formula  symmetry  functional  electron density-of-states effective mass [m₀]  N$_c$ at 300 K [per cm³]  ΔE to next CB [eV]  effective hole mass [m₀]  density-of-states mass m$_d$* for holes [m₀]  hole effective density of states (Nv) at 300 K [per cm³]
BaPb$_3$Ti$_4$O$_{12}$  Pmm2  r²SCAN  2.8  1.1e+20  0.37  0.94  1.1  3e+19
Fr$_2$PbF$_6$  P$\bar{3}$m1  r²SCAN  0.89  2.1e+19  4.69  14  19  2.1e+21
C$_8$H$_{12}$Cl$_6$N$_6$O$_2$Sn  P$\bar{1}$  r²SCAN+rVV10  4.6  2.5e+20  0.39  6.6  7.2  4.9e+20
ordered SrTe$_{0.5}$S$_{0.5}$  P6$_3$/mmc  r²SCAN+rVV10  1.1  3e+19  0.43  0.81  1.3  3.6e+19